Calculated properties

FeMn2Pd3 [Cmmm, No. 65] (strained +3.6% in shear between [100] and [001]) was studied in GGA-PBEsol, where its magnetic moment equals 1.94 μB per atom.
MoNbS4 [P-6m2, No. 187] was studied in GFN1-xTB (tight binding) (remark: without LO-TO splitting), where its highest zone-center phonon equals 397 cm⁻¹.